Simulation summary

Task: estimate the HSE06 hybrid DFT result for hexagonal Ca₃Al₄Zn₂ [P6̄2m, no. 189] (remark: doubtful).
Answer: density of electronic states g(E) within roughly 0.2 eV on either side of the Fermi level 0.359 states/eV per atom